| compound | symmetry | theory | result |
|---|---|---|---|
| BaS₂ (barium sulfide) | I4/mcm, No. 140 | G₀W₀@r2SCAN (with r2SCAN's spin-orbit coupling added) | computed smallest direct gap from G0W0 with spin-orbit coupling 3.28 eV; computed offset of the smallest direct gap above the band gap in G0W0 with SOC 0.33 eV |
| TiW2Re | Fm-3m | DFT-PBE | density 16.01 g/cm3; energy relative to the most stable decomposition products 37 meV atom⁻¹; E_coh 7.64 eV/atom; N(EF) 0.42 per eV per atom |